compound & system & method & remark & reaction energy (each species adsorbed separately) [eV] \\
\hline
the reaction N2O* → NO* + N* on Rh(111) precovered with 1.9 (MeCp) per nm² & 1.57 nm² cell & r²SCAN+rVV10//rev-vdW-DF2 & not checked against measurements; the slab's lower magnetic state isn't used & -1.87 \\